Simulation summary

Crystal, Case, Theory, Remark, "Specific resistance, ↑ spin channel only [fΩ m²]", Specific resistance of the spin-down channel [fΩ m²]
Co substituting for Sc at the Σ11 (113)[1-10] symmetric tilt grain boundary in L12 Al3Sc, 0.9 solute atoms per nm², PBEsol + Landauer transport, the same calculation in r2SCAN missed its lab check on pure metals' clean boundaries; the functionals differ widely on the added resistance; what a magnetic solute adds depends strongly on the functional; the functionals differ on the solute's moment; may not be converged; its magnetic state is unsure, 3.42, 3.42
fcc Cu Σ3(112)[1-10] symmetric tilt GB with Mo solute, "substituting for Cu, 1.6 solute atoms per nm²", PBEsol + Landauer transport, the same calculation in r2SCAN missed its lab check on pure metals' clean boundaries; what a magnetic solute adds depends strongly on the functional; the functionals differ on the solute's moment; may not be converged; its magnetic state is unsure, 1.31, 1.31